DFT (r2SCAN) predicts that AgZnIn [P3m1] has a density of states within about 0.4 eV of the Fermi level of 0.300 states/eV per atom.

LDA+U predicts that LaLuCu2O6 [R32] (remark: doubtful: the cell and its end members may not have kept one structure) has an energy of mixing from LaCuO3 and LuCuO3 in the R-3c structure of 18.68 meV/atom.

PET-MAD-S 1.6 (machine-learned potential) gives MoPt2Ag [P4/mmm] an energy of formation of -0.22 eV per atom.

r2SCAN+D3(BJ)-ATM predicts that the (100) surface of ZnO [Pnma] (8.5 Å film) has an ionization potential of 6.09 eV. Experimentally, ZnO (P63mc) has an ionisation energy of 7.3 eV (n-type, depends on adsorbed gases).